DFT results

rhombohedral NaTl2AsI6 [R3]
functional: r2SCAN+rVV10
dNN(As–I): 2.86 Å
dNN(Na–I): 3.09 Å
dNN(Tl–I): 3.47 Å

trigonal BaRuPoO6 [P312]
functional: r2SCAN
dNN(Ru–O): 1.95 Å
dNN(Po–O): 2.14 Å
dNN(Ba–O): 2.70 Å